First-principles data

Compound	Space group	Case	Theory	Remark	Formation enthalpy [eV]
LaPd6Te2	Cm	neutral Pd vacancy (next to 4 La and 8 Pd), 36-atom cell, from the pure elements	PET-OMAD-S (machine-learned potential)	-	0.48
WHfC	P31m, No. 157	neutral carbon vacancy defect (site 2 of 2), 27 atoms per supercell, pure elements as reference	HSE	doubtful: it includes the strain energy of another functional's geometry	2.78
LaRh2B2N	I4/mmm	neutral La vacancy, 30-atom cell, from the pure elements	SG4	doubtful: it includes the strain energy of another functional's geometry	5.19
MoNb₂TaS₈	Pmm2, No. 25	neutral niobium self-interstitial, 24 atoms per supercell, pure elements as reference	optB88-vdW	doubtful: it includes the strain energy of another functional's geometry	-1.99